At the PET-OMat-S (machine-learned potential) level, In substituting for Pb in MoPb2 (space group P3112) (1 in 18) shows a substitution energy of -0.74 eV.
According to DFT (LDA), the (110) facet of cubic manganese nickel arsenide MnNiAs (space group F-43m) (10.0 Å thick) has a work function of 4.52 eV.
According to PET-MAD-S 1.6 (machine-learned potential), tetragonal intermetallic ZrTa5Au2 (space group P-4m2) has a formation energy of -0.08 eV/atom.
According to WC, the (110) surface of δ-TiH2 (space group Fm-3m) (7.7 Å film) (remark: doubtful: it includes the strain energy of another functional's geometry) has a surface energy of 1.84 J/m2.